First-principles data

## third intermediate in the aqueous cleavage of the Ge-O bond of GeF3-OSiH3 (a cluster model of SiGe's oxide) by H3PO4, 3 further explicit waters, etchant at 1 mol/L, associative path; at this point: adduct
ωB97M-V/SMD//B3LYP-D4 results
Wiberg bond index (WBI) for the Ge-O bond to the departing group: 0.44
IAO atomic charge at the Ge centre: 1.84 e
intrinsic atomic orbital (IAO) charge of the departing oxygen: -0.84 e